r2SCAN meta-GGA gives TiMoPt2 (space group #51) (remark: the magnetic order is undecided) a total magnetic moment per atom of 0.02 μB/atom. r2SCAN+rVV10 gives NiAs-type FeS (space group #194) a total magnetic moment per atom of 0.00 μB/atom. r2SCAN+U predicts that K2Na2Li2Co2O5 (space group #136) has a total magnetic moment per atom of 0.00 μB/atom. r2SCAN+rVV10 gives Th4AuAs3 (space group #166) a total magnetic moment per atom of 0.00 μB/atom. r2SCAN meta-GGA predicts that RhPdCu2 (space group #225) has a total magnetic moment per atom of 0.32 μB/atom. r2SCAN+U predicts that Ni2NbO5 (space group Cc) has a total magnetic moment per atom of 0.00 μB/atom. r2SCAN+rVV10 gives Cr2S3 (space group #60) a total magnetic moment per atom of 1.20 μB/atom. r2SCAN+rVV10 gives Cd4SiAs2Te3 (space group C2) a total magnetic moment per atom of 0.00 μB/atom.